First-principles data

We ran HSE06 (relaxed in HSE06) on one extra H2O molecule (intact or dissociated into two OH groups) in low-density a-InGaZnO<sub>4</sub> (5.53 g/cm³) (at a site beside a void where it rests at charge 0 as two hydroxyls, with O bonded to In at 2.11 Å, In at 2.16 Å, and O bonded to Ga at 1.89 Å, Zn at 2.02 Å) (remark: a learned potential made the glass; not checked against measurements, and a related check on crystals missed; one site in one model) and found that its ΔE(molecule → 2 OH) is -0.82 eV.